Computed values

At the DFT (PBE) level, TiNbGe2Si2 (space group C2, #5) shows a shortest distance between two atoms of 2.575 Å.
At the r2SCAN meta-GGA level, Pb_Ti in ordered Zr0.5Ti0.5N (space group R-3m, #166) (1 in every 7 substituted) shows a substitution energy of 7.88 eV.
At the SevenNet-l3i5 (machine-learned potential) level, the (001) surface of rock-salt VC (space group Fm-3m) (4.2 Å film) shows a surface energy of 1.19 J/m². As measured, VC (Fm-3m) has a mean surface energy of 1.35 J/m².
At the r²SCAN+rVV10 level, PtTe (space group R-3m) shows a density of states within about 0.4 eV of the Fermi level of 0.434 states/eV per atom.
According to DFT (PBEsol), a (11-20) slab of Ca2NI (space group R-3m, #166) (film thickness 3.8 Å) has a mean distance to the nearest neighbour of 2.460 Å, a distance between the film's outermost nuclei of 2.885 Å and a shortest distance between two atoms of 2.206 Å.
At the PW91 level, ordered Ga0.4Al0.6P0.6As0.4 (space group Imm2, #44) (remark: doubtful: it includes the strain energy of another functional's geometry) shows a formation energy of -0.52 eV per atom.
At the DFT (PBEsol) level, a neutral Li vacancy in LiNbF6 (space group R-3) (32-atom cell, from the pure elements) shows a formation energy of 7.98 eV.
According to DFT (PBE), a (10-11) slab of BaGe3 (space group P63/mmc, #194) (film thickness 7.7 Å) (remark: doubtful: it includes the strain energy of another functional's geometry) has a surface energy of 0.39 J/m².